First-principles data

Compound & Space group & Theory & Result \\
\hline
Al3ZnZr12 & P4/mmm & DFT (r2SCAN) & average volume of zirconium atoms by Bader partitioning 19.8 Å³; average volume of zinc atoms by Bader partitioning 23.0 Å³; average volume of aluminum atoms by Bader partitioning 24.3 Å³ \\
AlCoNi14 & Amm2 & DFT (r2SCAN) & average volume of cobalt atoms by Bader partitioning 11.5 Å³; average volume of nickel atoms by Bader partitioning 11.0 Å³; average volume of aluminum atoms by Bader partitioning 4.7 Å³ \\